Calculated properties

* Y₆AsBi₃Sb₂ (C2): r²SCAN average distance from Sb to its 6 nearest neighbors 3.107 Å, average distance from Bi to its 6 nearest neighbors 3.138 Å
* Sb₂SSeTe (Pm): HSE06+D3 average distance from Sb to its 6 nearest neighbors 2.910 Å